DFT results

At the hybrid DFT (HSE06) level, Ru8VTa5Sc2 in I4/mmm shows a density of states within about 0.4 eV of the Fermi level of 0.251 states/eV per atom, a spin polarisation near the Fermi level of 6.94 % and a largest spin moment on one atom of 2.224 μB.
According to hybrid DFT (HSE06), Cd(Tl) in In5TlS6 in P21/m (1 out of 4) has a calculated widest gap near the Fermi level of 1.677 eV and a calculated gap between filled and empty levels of 0.000 eV.
At the DFT (PBEsol) level, Al(Ge) in Nb4GeC2Sb in P-6m2 (1 out of 4) shows a substitution energy of 0.49 eV.
At the hybrid DFT (HSE06) level, the (100) surface plane of FeLiCl4 in I-4 (film thickness 8.4 Å) shows an ionization energy of 8.93 eV.
According to PBE0-1/3, Mg(Zn) (site 3 of 5) in Zn5Cd3S5Se3 in Pm (1 out of 10) has a calculated widest gap near the Fermi level of 3.419 eV and a calculated gap between filled and empty levels of 3.419 eV.
According to HISS, NbAlCN in P3m1 has a density of states within about 0.4 eV of the Fermi level of 0.358 states/eV per atom.
According to PET-OMat-S (machine-learned potential), the (100) surface plane of TiZrSi4 in Pmma (film thickness 7.2 Å) has a surface energy of 1.56 J/m2.
According to DFT (PBEsol), the (110) surface of Pt3Si in C2/m (13.6 Å film) has a work function of 5.51 eV.